Crystal & Symmetry & System & Theory & Remark & Result & experimental value \\
\hline
PdTeI$_2$ & - & substitutional sulfur on the iodine site (2-fold site) in a sheet, x_S = 25% & r²SCAN & - & lattice constant a 3.953 Å; lattice constant b 7.125 Å; height between the outermost atoms 6.915 Å; mean distance from the doped site to its 2 nearest neighbours 2.707 Å; change in area per atom -1.402 % & - \\
(110)-oriented Hf$_4$CuZn$_3$ surface & P4/mmm, No. 123 & 4.6 Å thin film & HSE & doubtful & density of states within about 0.2 eV of the Fermi level 0.587 states/eV per atom & - \\
(001)-oriented Ti$_5$Ru$_6$Al surface & Immm, No. 71 & 6.4 Å thin film & HSE12s & - & work function 4.72 eV & - \\
WCoNi$_2$ & I$\bar{4}$m2, No. 119 & neutral missing cobalt atom, 32-atom supercell, referenced to the pure elements & GGA-PBEsol & - & defect formation energy 2.24 eV & - \\
BaMnP & P4/nmm & (100) surface, 3.8 Å film & PBEsol+SOC & - & density of states within about 0.2 eV of the Fermi level 0.858 states/eV per atom; largest spin moment on one atom 2.330 μB; largest orbital moment on one atom, in size 0.018 μB & - \\
LaPdSb2 & P4/nmm & (100) surface, 4.5 Å film & optB88-vdW & - & work function 4.18 eV & - \\
Cu$_2$HfSe$_3$ & P2$_1$/m, No. 11 & - & HSE06+D3(BJ) & - & calculated band gap 1.13 eV & - \\
ZrWMoN$_2$ & Cc, No. 9 & neutral interstitial boron atom, 30-atom supercell, referenced to the pure elements & GGA-PBEsol & - & defect formation energy 0.50 eV & - \\
YScSb$_2$ & R$\bar{3}$m, No. 166 & substitutional tin on the antimony site, 1 of 14 replaced & GGA-PBEsol & - & density of states within about 0.4 eV of the Fermi level 0.251 states/eV per atom & - \\
AgSbS & Pnma, No. 62 & - & GGA-PBEsol & - & bulk modulus 51 GPa & - \\
Hg$_3$ZnSe$_2$Te$_2$ & R3m, No. 160 & - & HISS & - & calculated gap between filled and empty levels 0.163 eV & - \\
(101)-oriented Sr$_5$AgZn$_4$ surface & P4/mmm, No. 123 & 11.2 Å thin film & GGA-PBEsol & - & density of states within about 0.2 eV of the Fermi level 0.727 states/eV per atom & - \\
CeCuAl & P-62m & - & GGA-PBEsol & - & density of states within about 0.2 eV of the Fermi level 2.522 states/eV per atom; spin polarisation near the Fermi level 53.50 %; largest spin moment on one atom 0.404 μB & - \\
Mg$_2$Pd$_3$As$_2$ & C2/m, No. 12 & - & MACE-MPA-0 (machine-learned potential) & doubtful: it relaxed to a cell whose proportions differ from the given one's by over 8% & volume 17.0 Å³ per atom & - \\
Y$_8$PSe$_4$S$_3$ & R$\bar{3}$m, No. 166 & - & HSE12s & - & density of states within about 0.4 eV of the Fermi level 0.335 states/eV per atom & - \\
Ba3W2O9 & R-3c & As substituting for W, 1 in 4 & r2SCANh & - & calculated widest gap near the Fermi level 3.951 eV; calculated gap between filled and empty levels 0.856 eV; net spin moment of the cell 1 μB; largest spin moment on one atom 0.243 μB & - \\
(311)-oriented fluorite CaF$_2$ surface & - & 16.3 Å thin film & r2SCAN+D4 & - & ionization potential 7.67 eV & CaF2 (Fm-3m): ionisation energy 11.96 eV (printed as work function, Fermi energy plus half the gap) \\
HgP2 & Pna21 & (100) surface, 9.8 Å film & HSE & - & ionization potential 5.12 eV & - \\
BaSO4 & Pnma & (001) surface, 3.6 Å film & vdW-DF3-opt2 & - & calculated band gap 4.08 eV & - \\
Cd$_2$SnO$_4$ & Pbam, No. 55 & substitutional hydrogen on the oxygen site (4-fold site), 1 of 16 replaced & r²SCAN & - & lattice constant a 5.593 Å; lattice constant b 10.03 Å; lattice constant c 3.221 Å; change in volume per atom 1.735 % & - \\
Zr6N2O & Pnnm & - & GGA-PBEsol & - & density of states within about 0.4 eV of the Fermi level 0.709 states/eV per atom; shear modulus (Hill average) 90.04 GPa; Young's modulus (Hill average) 228.8 GPa; Poisson's ratio (Hill average) 0.271; longitudinal speed of sound in a polycrystal 6.408 km/s; transverse speed of sound in a polycrystal 3.595 km/s & - \\
ErMn$_2$Ge$_2$ & I4/mmm, No. 139 & - & HSE & - & calculated band gap 0.00 eV & - \\
V$_8$Pt & I4/mmm, No. 139 & - & GGA-PBEsol & - & bulk modulus 216 GPa & - \\
Sb$_2$CrS$_6$ & C2/m, No. 12 & atomically thin sheet, 1-layer & HSE & doubtful: it includes the strain energy of another functional's geometry & energy of formation -0.36 eV per atom & - \\
Zr$_4$N$_3$ & R3m, No. 160 & - & GGA-PBEsol & - & density of states within about 0.4 eV of the Fermi level 0.458 states/eV per atom & - \\
La$_3$Au$_8$Al$_3$ & P$\bar{1}$, No. 2 & neutral missing gold atom (site 4 of 4), 28-atom supercell, referenced to the pure elements & SOGGA & doubtful: it includes the strain energy of another functional's geometry & defect formation energy 1.79 eV & - \\
(11$\bar{2}$0)-oriented In$_3$AlN$_4$ surface & R$\bar{3}$m, No. 166 & 8.0 Å thin film & GGA-PBEsol & - & calculated band gap 0.00 eV & - \\
ZnInSn & F$\bar{4}$3m, No. 216 & - & r2SCAN+rVV10 & doubtful & density of states within about 0.2 eV of the Fermi level 0.449 states/eV per atom; mean Fermi velocity 11.66 10⁵ m/s & - \\
(001)-oriented Au$_6$Ag$_5$Ge surface & Immm, No. 71 & 18.3 Å thin film & HSE & doubtful: it includes the strain energy of another functional's geometry & surface energy 0.92 J/m² & - \\
(010)-oriented AuGaTe$_3$ surface & P$\bar{1}$, No. 2 & 12.8 Å thin film & HSEsol & - & calculated band gap 0.35 eV & - \\
Cs$_2$Cu$_2$Cd$_2$Se$_3$S & Cm, No. 8 & - & HSE & - & volume 30.2 Å³ per atom & - \\
CaAu2Si2 & - & (100) film, about 11 Å thick, with Ag for the outermost Au & PBEsol+D3 & - & work function 4.32 eV & - \\